Formula	System	Method	Magnetic moment within the GeF's atomic spheres (at 15.37 fs) [μB]	Magnetic moment within the GeF's atomic spheres (at 31.95 fs) [μB]	Magnetic moment within the GeF's atomic spheres (at 50.79 fs) [μB]	Magnetic moment within the GeF's atomic spheres (at 73.67 fs) [μB]	Magnetic moment within the GeF's atomic spheres (at 96.55 fs) [μB]	Magnetic moment within the GeF's atomic spheres (at 122.71 fs) [μB]
initially clean Ge(100)-p(2×2) (asymmetric dimers) with 6.3 F/nm² added	recoil ejection of GeF from the surface, kick along the outward normal to the group GeF as a whole, which has 3 Ge-Ge bonds to the surface and whose Ge lies 1.64 Å below the highest atom, 1.28 nm² cell at 0 K, one trajectory after a recoil of 6.209 eV	r2SCAN molecular dynamics	0.00	0.00	0.00	0.04	0.00	0.00